Simulation summary

LaTaRu₂ intermetallic (P4/mmm) by r2SCAN → ε_2 at 3 eV excluding the intraband (Drude) term 21, ε_2 at 5 eV excluding the intraband (Drude) term 12
Cs2Mn(AsO4)(CO3) (P21/m) by r2SCAN+U → V_zz(Cs) 6.09 ×10²¹ V/m², (V_xx − V_yy)/V_zz at the Cs site 0.70, magnitude of e²qQ/h at the Cs site 0.505 MHz, highest zero-field quadrupole resonance frequency of the Cs nuclei 0.103 MHz, V_zz(Mn) 4.57 ×10²¹ V/m², (V_xx − V_yy)/V_zz at the Mn site 0.51
Mn₃I₇Br (P3m1) by r2SCAN+U+rVV10 → V_zz(Mn) 0.33 ×10²¹ V/m², (V_xx − V_yy)/V_zz at the Mn site 0.54, magnitude of e²qQ/h at the Mn site 2.61 MHz, highest zero-field quadrupole resonance frequency of the Mn nuclei 0.746 MHz, V_zz(Br) -6.15 ×10²¹ V/m², (V_xx − V_yy)/V_zz at the Br site 0.00
KGdTe₂ (potassium gadolinium telluride) (R3̄m) by r2SCAN+rVV10 → V_zz(K) -0.82 ×10²¹ V/m², (V_xx − V_yy)/V_zz at the K site 0.00, magnitude of e²qQ/h at the K site 1.20 MHz, highest zero-field quadrupole resonance frequency of the K nuclei 0.599 MHz, V_zz(Gd) 0.54 ×10²¹ V/m², (V_xx − V_yy)/V_zz at the Gd site 0.13
Sc₂CuGa₉ intermetallic (P4/mmm) by r2SCAN → Sc 3d orbital occupancy per atom 2.1, E_F-referenced center of mass of the occupied Sc 3d partial DOS -2.36 eV, Cu 3d orbital occupancy per atom 9.7, E_F-referenced center of mass of the occupied Cu 3d partial DOS -3.68 eV, Ga 4s orbital occupancy per atom 1.1, E_F-referenced center of mass of the occupied Ga 4s partial DOS -6.43 eV
Sc₄W₂Sn₃C₃ (scandium tungsten tin carbide) (C2/c), 119Sn Mössbauer spectroscopy by r2SCAN → mean IS (vs. CaSnO₃ or SnO₂) 2.08 mm/s
OsBrCl₄ (P1̄) by r2SCAN+rVV10 shifted to the HSE06 gap → long-wavelength limit of the optical refractive index n_∞ 2.53, optical permittivity ε_opt 6.38, refractive index at a wavelength of 589 nm 3.05, zero-frequency electronic birefringence Δn(0) 0.289, 589 nm birefringence 0.761, direct optical absorption onset E_onset at 1 μm⁻¹ 1.74 eV
Mn2As (Pm) by r2SCAN → Bader volume averaged over Mn sites 12.5 Å^3, Bader volume averaged over As sites 20.9 Å^3